{"formula": "Pt4Cu2Al9", "sg": "P-1, No. 2", "case": "silver on the copper site (Ag_Cu), sublattice concentration 1/4", "xc": "PBEsol", "substitutional energy [eV]": 0.49}